Q: What does ωB97M-V/SMD//B3LYP-D4 give for hydrolysis of the Si–Ge bond in the SiGe cluster model Si(GeH₃)(SiH₃)(OH)-GeH₃ by H2O in aqueous solution (3 further explicit waters, in pure water, direct path with no adduct) (remark: this method missed its lab check; ωB97M-V's barriers for Ge and SiGe are far above those from measured etch rates)?
A: The largest free energy barrier at 25 °C measured from the reactants or any preceding minimum is 89.9 kJ mol⁻¹ and the log10 of the reaction rate per bond in 1/s from the Eyring equation for pure water at 25 °C is -3.0.

Q: What does RPBE on rescaled r2SCAN geometries give for cleavage on the (0001) plane of AuSn (space group #194) (NiAs-type structure, cut between atomic planes 1.40 Å apart, with Sn outermost on one side and Au on the other) (remark: not checked against measurements)?
A: The unrelaxed cleavage energy (total for both faces) is 1.363 J m⁻² and the peak cohesive stress in unrelaxed cleavage, approximated by the stress at r2SCAN's peak-stress opening is 8.69 GPa.

Task: estimate the HISS + transition-state theory with a kT/h prefactor result for unsaturated Si bond on an Si atom bonded to one Ge, one O and one Si near the interface of HfO₂/SiO₂ on Si₀.₅Ge₀.₅(001) with the in-plane lattice constant of Si (0.7 Å into the Si0.5Ge0.5 from interface 1, the upper (001) face of Si0.5Ge0.5 against SiO2, total charge +1, reaction: Si-H + H on an anion → bare Si + H2) (remark: one path at one site in one model; the same calculation in HSE06 missed its lab check).
Answer: decadic logarithm of the forward rate constant in 1/s, corrected for zero-point energy, at 125 °C 10.0, decadic logarithm of the forward rate constant in 1/s, corrected for zero-point energy, at 400 °C 11.4, log10 of the backward rate constant in s⁻¹, including ZPE correction, at 125 °C 9.3 and log10 of the backward rate constant in s⁻¹, including ZPE correction, at 400 °C 11.0

Q: What does LAK on r2SCAN geometries give for an In atom (with a share of the trapped electrons; neighbours O at 2.05, 2.18, 2.50 and 2.50 Å; nearest metal In at 2.72 Å; 1.36 Å from the defect) at an O vacancy holding one H (charge -1; as H on metal; the missing O was bonded to 2 In and 2 Zn; nearest metals In at 1.4 Å, In at 2.3 Å, Zn at 2.4 Å, Zn at 3.1 Å and Zn at 3.1 Å) in amorphous In-Ga-Zn oxide (In:Ga:Zn = 2:1:3) (remark: such values missed their lab check, which had only other elements; a learned potential made the glass; it may ionize in a larger cell; metals trap two of the electrons, and in HSE06 such forms are almost never as stable as charge +1)?
A: The ¹¹⁵In quadrupole coupling C_Q (eQV_zz/h) is -418 MHz and the asymmetry η_Q of the quadrupole coupling tensor is 0.84.

Task: estimate the rev-vdW-DF2 result for the band of the C-C stretch of CH3 bonded to C (mixed with the rock of CH3 bonded to C; the 2nd highest in wavenumber of 3 such; one mode per cell) at the reacting site after the step Si-H* + Mo(NtBu)2(NMe2)2 → Si-Mo(NtBu)2(NMe2)* + HNMe2 on H/Si(100)-(2×1) at 1 ML coverage (one H on each dimerized Si) (1.2 nm² cell) (remark: not checked against measurements; the product may have lower forms).
Answer: IR intensity per cell from the dynamic dipole normal to the surface 0.1 km/mol

Task: estimate the r2SCAN+rVV10 result for (Mg, Mo) co-doped layered hexagonal GaN with 6.25% Mg and 2.08% Mo on the cation sites, layers held flat (stress-free, one quasi-random Ga44Mg3MoN48 cell).
Answer: effective coordination number of Ga 3.6, mean bond distance of Ga to its bonded neighbours 1.946 Å, effective coordination number of Mg 4.1, mean bond distance of Mg to its bonded neighbours 2.063 Å, effective coordination number of Mo 3.8 and mean bond distance of Mo to its bonded neighbours 1.892 Å

Q: What does r2SCAN give for an O atom (bonded to 3 In at 2.03 to 2.08 Å) in amorphous In-Zn mixed oxide with a molar In-to-Zn ratio of 5:1 (defect-free, quenched sample 3) (remark: such values missed their lab check; a learned potential made the glass)?
A: The ¹⁷O C_Q is 5.42 MHz and the asymmetry η_Q of the quadrupole coupling tensor is 0.44.

Task: estimate the rev-vdW-DF2//r2SCAN+rVV10 result for the reaction O-H* + InMe2Cl → O-InMeCl* + CH4 (first ligand exchange) on hydroxylated bixbyite In₂O₃(111), OH_br density = 3.4 nm⁻² (br = bridging) (1.78 nm² cell) (remark: r2SCAN+rVV10 missed its lab check on barriers; a higher saddle may lie on the way).
Answer: activation energy with respect to the adsorbed reactant 1.21 eV, E_TS relative to separated reactants -0.55 eV and reverse barrier from the adsorbed products 1.48 eV

Q: What does r2SCAN+rVV10//rev-vdW-DF2 give for the reaction SiH2Cl2* → SiH2Cl* + Cl* on Si-terminated NiSi2(111) precovered with 8.7 Cl per nm² (1.15 nm² cell) (remark: not checked against measurements; the surface itself rearranges; the layer rearranges into a higher form than its reference, and a lower one may exist)?
A: The reaction energy relative to isolated adsorbed species, without coadsorbate interactions is 1.83 eV.

Q: What does DD-r2SCAN give for zinc on the gallium site next to an antimony vacancy (Zn(Ga)–V(Sb)) in GaSb (in its lowest form at each charge) (remark: not checked against measurements)?
A: The lowest eigenvalue of the elastic dipole tensor in charge state 0 (positive for lattice expansion) is -12.5 eV, the middle principal value of the elastic dipole tensor P_ij at q = 0 (positive = expands the crystal) is -2.7 eV and the maximum eigenvalue of the elastic dipole tensor P_ij for q = 0 (positive = expansive) is -1.3 eV.

Task: estimate the transition-state theory on RPBE with r2SCAN+rVV10's prefactor result for Ru adatom at a close-packed Au(100) step (remark: the same calculation in r2SCAN+rVV10 missed its lab check on barriers; the adatom is metastable, as it's lower once it enters or rearranges the surface; the prefactor is assumed, and may be tenfold off; only a scale, as the barrier is under 3 kT).
Answer: interlayer mass-transport rate per path, exchange mechanism, downward, at 100 °C 3.4e+11 s⁻¹, interlayer mass-transport rate per path, exchange mechanism, downward, at 250 °C 6.9e+11 s⁻¹ and interlayer mass-transport rate per path, exchange mechanism, downward, at 400 °C 1e+12 s⁻¹

Q: What does HSE06 on r2SCAN+rVV10 geometries give for an SnS-type monolayer of Pb₂STe (Pb and S above, Pb and Te below) (relaxed from a polar start) (remark: not checked against measurements; another form is lower than the polar one)?
A: The valence band maximum relative to the vacuum above (at X) is -4.329 eV and the conduction band minimum relative to the vacuum above (at 0.11 of the way from X to S) is -2.838 eV.

Task: estimate the r2SCAN+rVV10//rev-vdW-DF2 result for atomic Si adsorbed on Ni-terminated δ-Ni2Si(100) (axes b < a < c) precovered with 15.3 Si per nm² (1.05 nm² cell) (remark: the same calculation in rev-vdW-DF2 missed its lab check on clean surfaces; the surface itself rearranges).
Answer: coverage-induced change in adsorption energy from the clean surface (positive if weaker) 0.69 eV

Q: What does LDA give for (Nd, Al) co-substituted perovskite SrTiO₃ (3 Nd on Sr sites and 3 Al on Ti sites per 8 formula units) (one quasi-random cell, stress-free, space group P1, pseudocubic axes a ≤ b ≤ c, single domain at 0 K and fixed strain) (remark: the same calculation in r2SCAN+rVV10 missed its lab check; the cell is polar, so this may be a frozen ferroelectric's response; omits the quantum motion that keeps real SrTiO3 non-polar)?
A: The large-signal permittivity along b over ±1 MV/cm is 83.8, the induced polarisation along the b axis at 1 MV/cm, in the stiffer sense is 6.79 μC/cm2, the energy-storage density W at E = 1 MV/cm (E ∥ b, stiffer polarity) is 3.18 J/cm³, the b-axis polarization induced by a 1 MV/cm field of the softer polarity is 7.87 μC/cm2 and the charged energy density for a b-axis field of 1 MV/cm with the dielectrically softer polarity is 3.80 J/cm³.

Task: estimate the r2SCAN result for diffusion of the interstitial F along the (101)[010] symmetric tilt grain boundary in θ-CuAl2 (remark: not checked against measurements; a lower structure of the clean boundary exists).
Answer: migration energy barrier in the [010] direction 1.68 eV, migration energy barrier in the [-101] direction 1.68 eV, lowest-direction migration energy relative to bulk 1.43 eV and migration barrier in the easiest direction minus the bulk's, plus the segregation energy 0.78 eV

Q: What does HSE06 on r2SCAN geometries give for a Zn atom (bonded to 4 O at 1.94 to 2.03 Å) (the 2nd highest in coupling of 3 such) in amorphous In-Zn mixed oxide with a molar In-to-Zn ratio of 1:5 (defect-free, quenched sample 6) (remark: such values missed their lab check; a learned potential made the glass)?
A: The nuclear quadrupole coupling constant C_Q of ⁶⁷Zn is 14.1 MHz.